Task: estimate the r²SCAN+rVV10 result for an O atom (bonded to O and Si of the surface) of adsorbed atomic O on α-cristobalite SiO2(101), 4.9 Si-H nm⁻² (coverage = 0.61/nm2) (remark: at best metastable, as a reacted form is lower; a bond of the surface opens).
Answer: bond length O-O (to the surface) 1.49 Å, bond length O-Si (to the surface) 1.67 Å and height above the adsorbate-free surface's top heavy atom 0.1 Å